Simulation summary

Crystal  Space group  Method  Result
CaScAs (calcium scandium arsenide)  #129  DFT (r2SCAN)  density ρ 3.790 g/cm^3; avg. NN distance r_NN 2.960 Å; a-axis length 4.213 Å; c 7.898 Å; average Ca-site bond length (4 nearest neighbors) 3.073 Å
Mo2InC (molybdenum indium carbide)  #160  DFT (r2SCAN)  density ρ 9.100 g/cm^3; avg. NN distance r_NN 2.328 Å; a-axis length 3.093 Å; c 21.06 Å; average Mo-site bond length (3 nearest neighbors) 2.119 Å
2H-SiGe  -  DFT (r2SCAN)  density ρ 3.929 g/cm^3; avg. NN distance r_NN 2.396 Å; a-axis length 3.903 Å; c 6.452 Å; shortest Si–X distance (X any atom) 2.396 Å
Ti5Ag3 intermetallic  #115  DFT (r2SCAN)  density ρ 6.924 g/cm^3; avg. NN distance r_NN 2.612 Å; a-axis length 5.049 Å; c 5.296 Å; average first-shell bond length around the Ag site 2.908 Å